Simulation summary

| Compound | Symmetry | System | Theory | Remark | Spin density integrated over the atom's Voronoi cell [electrons] |
|---|---|---|---|---|---|
| zinc-blende GaAs | F-43m | Sn on As's site, charge 0, spin 1/2, about C1 symmetry, nucleus: As with 4 Ga at 2.45 to 2.47 Å, 3.99 Å from the atom with the most spin | DD-PBE0 on HSE06 geometries | probably depends on the cell's size; sensitive to the k-mesh | 0.041 |
| diamond cubic Si | - | pair made of a bismuth substitutional and a gold substitutional, charge -1, spin 1/2, about C1 symmetry, nucleus: Bi with 3 Si at 2.62 Å and 1 Au at 2.78 Å, part of the defect, 3.81 Å from the atom with the most spin | r2SCAN on HSE06 geometries | - | 0.005 |
| monoclinic HfO2 | - | pair made of a hydrogen interstitial and yttrium substituting for hafnium, charge -1, spin 1/2, about C1 symmetry, nucleus: Hf with 7 O at 2.05 to 2.24 Å, 3.54 Å from the atom with the most spin | DD-PBE0 on HSE06 geometries | this charge is never the stable one | 0.011 |
| 3C-SiC | F-43m | Mo on Si's site, 3C polytype, charge 0, spin 1, about Td symmetry, nucleus: Si with 4 C at 1.87 to 1.89 Å, 3.12 Å from the atom with the most spin, mean of 12 alike | PBEsol on HSE06 geometries | - | 0.021 |
| ZrSiO4 | I41/amd | pair made of phosphorus substituting for silicon and nitrogen substituting for oxygen, charge +1, spin 1/2, about Cs symmetry, nucleus: Si with 4 O at 1.62 to 1.63 Å, 3.55 Å from the atom with the most spin, mean of 2 alike | DD-PBE0 on HSE06 geometries | - | 0.000 |
| cubic GaP | - | pair made of a missing phosphorus atom and silicon substituting for gallium, charge +1, spin 1/2, about Cs symmetry, nucleus: Ga with 4 P at 2.35 to 2.39 Å, 3.9 Å from the atom with the most spin | r2SCAN on HSE06 geometries | this charge is never the stable one | 0.020 |
| diamond (C) | - | lithium substitutional, charge 0, spin 3/2, about C3v symmetry, nucleus: C with 4 C at 1.53 to 1.55 Å, 4.52 Å from the atom with the most spin, mean of 6 alike | r2SCAN on HSE06 geometries | - | 0.038 |
| rutile (TiO2) | - | molybdenum substituting for titanium, charge +1, spin 1/2, about Cs symmetry, nucleus: Ti with 6 O at 1.91 to 2.02 Å, 2.99 Å from the atom with the most spin, mean of 2 alike | PBEsol on HSE06 geometries | its structure isn't quite that of the measured centre | 0.033 |